Crystal; Space group; System; Method; Remark; Result
Pd2Mg (0 0 1) surface; Pnma; 12.2 Å thick layer; HSE06; doubtful; density of states within about 0.2 eV of the Fermi energy 0.266 states/eV per atom
CV2; P-3m1; Ir dopant on a vanadium site, 1-in-18 replacement; r²SCAN; -; "a-axis lattice constant 2.887 Å; c 4.485 Å; mean distance between the dopant and its 3 nearest neighbours 2.105 Å; atomic volume change ΔΩ/Ω0 0.315 %"
La2Cu3MnGe4; C222; Sb substituting for Ge (site 1 of 3), 1 in 12; HSE06; -; "density of states within about 0.4 eV of the Fermi energy 0.210 states/eV per atom; spin polarization near the Fermi level 23.94 %; total magnetic moment per cell 12.61 μB; maximum spin magnetic moment on a single atom 4.217 μB"
Ga2CuZnEu; I2_12_12_1; -; r²SCAN; -; "density of states within about 0.4 eV of the Fermi energy 1.436 states/eV per atom; spin polarization near the Fermi level 71.69 %; maximum spin magnetic moment on a single atom 6.799 μB"
MgMnSe2; P-4m2; -; r²SCAN; -; maximum spin magnetic moment on a single atom 4.343 μB
Pd2US4; C2/c; neutral S-on-Pd antisite defect, 28-atom cell, μi = μi(pure element); r²SCAN; -; formation energy 1.90 eV
AgNa2Cl3 (0 1 0) surface; Immm; 11.1 Å thick layer; mBEEF; doubtful: it includes the strain energy of another functional's geometry; surface energy per unit area 0.19 J m-2
IrAgCs2Cl6 (1 1 0) surface; Fm-3m; 7.1 Å thick layer; r²SCAN; -; IP 5.71 eV